First-principles data

crystal, case, functional, E_HOMO − E_vac of the slab after the reaction step with any gaseous product removed [eV], vacuum-referenced LUMO level of the slab after the step and desorption of any gaseous product [eV], change in outward dipole moment per cell from the pre-reaction to the post-reaction surface (any gaseous product removed) [e Å]
β-Si3N4(0001) terminated with 6.0 NH2 and 6.0 NH groups per nm², "reaction N-Ta(NtBu)(NEt2)2* + N2H4 → N-Ta(NtBu)(NEt2)(NHNH2)* + HNEt2 (co-reactant's ligand exchange; following N-H* + Ta(NtBu)(NEt2)3 → N-Ta(NtBu)(NEt2)2* + HNEt2; the grafted Ta is bonded to one NH of the surface), computational cell spanning 1.50 nm^2", r2SCAN+rVV10, -4.46, -0.81, -0.16